First-principles data

- NaSi2B12O5 in C2/m, #12: r2SCAN+rVV10 shear modulus of elasticity 60.3 GPa, tensile modulus 158 GPa
- U2ReOs2 in Cmcm: r2SCAN shear modulus of elasticity 92 GPa, tensile modulus 241 GPa
- Ba4Mo13O14N7 in Pmna, #53: r2SCAN shear modulus of elasticity 130 GPa, tensile modulus 326 GPa
- Ti2TcPt in Fm-3m, #225: r2SCAN shear modulus of elasticity 86 GPa, tensile modulus 227 GPa
- CrB-type niobium monoboride in Cmcm, #63: r2SCAN shear modulus of elasticity 210 GPa, tensile modulus 502 GPa
- NiPdIn2 in C2/m: r2SCAN shear modulus of elasticity 44 GPa, tensile modulus 117 GPa
- ZrTeI in F-43m: r2SCAN+rVV10 shear modulus of elasticity 18 GPa, tensile modulus 47 GPa
- Si7B in I-42m, #121: PBE shear modulus of elasticity 45 GPa, tensile modulus 118 GPa
- CaGd2B6C3 in R-3m: r2SCAN shear modulus of elasticity 95 GPa, tensile modulus 234 GPa
- RbPbF3 in Pna21: r2SCAN+rVV10 shear modulus of elasticity 5 GPa, tensile modulus 15 GPa
- BiPa4Te3 in Im-3m, #229, spin-unpolarized: r2SCAN shear modulus of elasticity 53.7 GPa, tensile modulus 137 GPa
- WC-type chromium monocarbide: r2SCAN shear modulus of elasticity 256 GPa, tensile modulus 622 GPa
- TaIr in P4/mmm, #123: r2SCAN shear modulus of elasticity 116 GPa, tensile modulus 308 GPa
- Dy2PtAu3In2 in Pn-3m, #224: PBE shear modulus of elasticity 19.6 GPa, tensile modulus 55 GPa
- Ti6Si2B in P-62m, #189: r2SCAN shear modulus of elasticity 112 GPa, tensile modulus 271 GPa
- Ti5MoSi4 in P4/m, #83: r2SCAN shear modulus of elasticity 114.3 GPa, tensile modulus 279 GPa
- HgIBr (mercury(II) bromide iodide) in Cmc21, #36: r2SCAN+rVV10 shear modulus of elasticity 5 GPa, tensile modulus 14 GPa
- RbFeCuAs2 in I-4m2: r2SCAN shear modulus of elasticity 22 GPa, tensile modulus 54 GPa
- SrCa(CO3)2 in P-1, #2: r2SCAN shear modulus of elasticity 27 GPa, tensile modulus 71 GPa
- TbCoSi2 in Cmcm: PBE shear modulus of elasticity 60.4 GPa, tensile modulus 156 GPa
- DyNi2Si2 in I4/mmm, #139: PBE shear modulus of elasticity 71 GPa, tensile modulus 182 GPa
- KB3CN2 in Amm2, #38: r2SCAN shear modulus of elasticity 60 GPa, tensile modulus 151 GPa
- PbSnO3 in R3c: r2SCAN shear modulus of elasticity 69 GPa, tensile modulus 177 GPa
- LuOs2B2 in Fddd, #70: r2SCAN shear modulus of elasticity 35 GPa, tensile modulus 99 GPa